First-principles data

crystal  space group  system  theory  remark  change in the relaxed work of separation per He atom (its segregation energy from the crystal to the new surface, negative if it embrittles) [eV]  relative change in the relaxed work of separation (from the pure crystal's) [%]  relaxed work of separation (both faces together) [J/m²]
Ir  Fm-3m  cleavage through a sheet of interstitial He in the (111) plane, 3.91 He per nm² or 1 per 4 primitive cells of the plane, neutral cell, cut between atomic planes 2.22 Å apart  r2SCAN meta-GGA  not checked against measurements  -6.55  -81.4  0.939